Computed values

formula  case  method  remark  core-level Cu 2p3/2 binding energy (from the Fermi level, calibrated to one measured line) [eV]  core-level Cu 2p3/2 binding-energy shift (relative to the substrate's own line) [eV]  initial-state part of the Cu 2p3/2 shift (relative to the substrate's own line) [eV]  final-state (screening) part of the Cu 2p3/2 shift (relative to the substrate's own line) [eV]
pristine copper (100) substrate  surface Cu atom (bonded to 8 Cu, and to C of the adsorbate; 0.1 Å above the adsorbate-free surface's top heavy atom) beside intact adsorbed acetylacetone (enol), at a coverage of 0.99/nm²  r2SCAN ΔSCF on r2SCAN+rVV10 geometries  its lab check passed, but had no case like this  932.82  0.01  0.14  -0.13